Calculated properties

| crystal | symmetry | system | method | net magnetization [μB per atom] |
|---|---|---|---|---|
| Cs2IrFCl5 | I4mm, no. 107 | (100) face, 3.6 Å thick | HSE03 | 0.11 |
| CrGeO4 | I4_1md, no. 109 | (110) face, 8.8 Å thick | DFT-PBEsol | 0.33 |
| MnAgIn2Se2S2 | Fmm2, no. 42 | - | DFT-PBEsol | 0.53 |
| MnGaSn | - | (001) film, about 12 Å thick, with Zn for the outermost Sn | DFT-PBEsol | 0.70 |